Q: What does DFT (LDA) give for a neutral Al vacancy (next to 4 P) in GaAl2P2Sb (Imm2) (30-atom cell)?
A: The theoretical widest gap near the Fermi level is 0.557 eV and the theoretical gap between filled and empty levels is 0.000 eV.

Task: estimate the DFT-HSE06 result for a (110) film of niobium vanadium carbide Nb4VC5 (~9 Å thick ({321} of the parent cubic lattice), outermost Nb replaced by Mo).
Answer: work function 3.9 eV

Task: estimate the DFT-r2SCAN result for orthorhombic indium gallium aluminum antimonide In2GaAl3Sb6 (Pmm2, no. 25).
Answer: lattice constant a 4.448 Å, lattice constant b 13.35 Å and lattice constant c 6.293 Å

Task: estimate the HSE12s result for triclinic zirconium zinc nitride Zr8ZnN4 (P-1, no. 2).
Answer: density of states within about 0.4 eV of the Fermi level 0.446 states/eV per atom